Calculated properties

With HSE06, we obtain for zinc-blende SZn (space group F-43m) a calculated energy gap of 3.3 eV. Measurements on it find a band gap of 3.6 eV (sphalerite, at Γ).

Calculations on hexagonal perovskite Ba5O15Ta4 with G0W0 with spin-orbit coupling yield a calculated energy gap of 5.1 eV. Experiment gives it a band gap of 3.9 eV (layered perovskite type, powder).

Calculations on AlBBaO4 (space group Cccm) with HSE06 yield a calculated energy gap of 6.3 eV.

With HSE06, we obtain for SrLuCuSe3 (space group Cmcm) a calculated energy gap of 1.9 eV.

With HSEsol, we obtain for Ag2BeSiTe4 (space group I-4) a calculated energy gap of 1.7 eV.

Calculations on AgAlSSe (space group Cc) with r2SCAN+rVV10 yield a calculated energy gap of 2.1 eV.

Calculations on antifluorite K2Te with DD-r2SCANH with spin-orbit coupling yield a calculated energy gap of 3.9 eV.

With HSE06+D3, we obtain for AlSiTe3 (space group P-31m) a calculated energy gap of 1.5 eV.